As2Ca3S6 (space group P-1, #2) by optB86b-vdW -> formation energy -1.22 eV/atom
PdAlO4 (space group I41md) by r2SCAN -> formation energy -1.50 eV/atom
In4Mo3Pd25 (space group Fm-3m, #225) by r2SCAN -> formation energy -0.26 eV/atom
KP4Pa2Sc (space group R-3m, #166) by r2SCAN -> formation energy -1.28 eV/atom
GaNb2Si3 (space group C2, #5) by r2SCAN -> formation energy -0.47 eV/atom
zinc orthosilicate phase III by r2SCAN -> formation energy -2.25 eV/atom; vs measured: Zn2SiO4 (willemite, R-3): formation enthalpy = -2.353 eV/atom (298 K)
Os3SiTi2 (space group I4/mmm, #139) by r2SCAN -> formation energy -0.73 eV/atom
AlCsLa8O40Ta8Ti3 (space group P-1, #2) by r2SCAN -> formation energy -3.35 eV/atom
Ir2TcW (space group P4/mmm, #123) by r2SCAN -> formation energy -0.30 eV/atom
HfMgNa4O12Rb2Sc4 (space group Pmma, #51) by HSE06 -> formation energy -2.80 eV/atom
NaY7C4 (space group P-6m2) by r2SCAN -> formation energy -0.32 eV/atom
AsInNiPd4 (space group P4/mmm, #123) by r2SCAN -> formation energy -0.40 eV/atom